Computed values

Calculations on SnAl₂MgAs₄ (space group I-42m) with r2SCAN+D3(BJ) yield an electron effective mass m* of 0.35 m0.

Calculations on Al₄MgAs₄Se (space group R3m) with DFT (PBEsol) yield an electron effective mass m* of 0.34 m0.

With vdW-DF-cx, we obtain for CdLiCsO₂ (space group P3m1) an electron effective mass m* of 0.29 m0.

With DFT (PBEsol), we obtain for RbCa4P2As (space group P4/mmm) an electron effective mass m* of 0.40 m0.

With DFT-LDA, we obtain for ZnPb₅Se₆ (space group C2/m) an electron effective mass m* of 0.21 m0.

Calculations on Y2Sc2GaN5 (space group Immm) with DFT (PBEsol) yield an electron effective mass m* of 0.29 m0.

Calculations on ordered Al₀.₂₅Ga₀.₇₅S (space group C2) with DFT-LDA yield an electron effective mass m* of 0.29 m0.

With vdW-DF3-opt1, we obtain for AsSBr (space group P2₁/m) an electron effective mass m* of 0.27 m0.

Calculations on AuCNS (space group Pnnm) with M11-L yield an electron effective mass m* of 0.82 m0.

Calculations on ZnCdMg₂S₄ (space group R3m) with DFT (PBEsol) yield an electron effective mass m* of 0.28 m0.

Calculations on LuAc₃O₄Se₂ (space group Cm) with DFT (PBEsol) yield an electron effective mass m* of 0.40 m0.

With DFT (PBEsol), we obtain for IrCsTe₂ (space group R-3m) an electron effective mass m* of 0.21 m0.